{"formula": "FePTi", "sg": "Pnma", "xc": "r²SCAN", "states at the Fermi level per eV per atom of its element (Ti 3d)": 0.78, "states at the Fermi level per eV per atom of its element (Fe 3d)": 0.78, "states at the Fermi level per eV per atom of its element (P 3p)": 0.079}
{"formula": "Al₆BaRh", "sg": "P4/mmm", "xc": "r²SCAN", "states at the Fermi level per eV per atom of its element (Ba 5d)": 0.45, "states at the Fermi level per eV per atom of its element (Rh 4d)": 0.30, "states at the Fermi level per eV per atom of its element (Al 3p)": 0.31}